First-principles data

| Compound | Case | Method | Remark | Effective correlation energy U [eV] |
|---|---|---|---|---|
| interstitial O in amorphous In-Ga oxide (In:Ga = 1:1) | at a site where it rests at charge 0 as a peroxide ion, with O bonded to Ga at 1.96 Å, Ga at 2.01 Å, and O bonded to Ga at 1.89 Å | DD-PBE0 | a learned potential made the glass; not checked against measurements, and a related check on crystals missed; a single hole may be bound too weakly; one site in one model | -0.57 |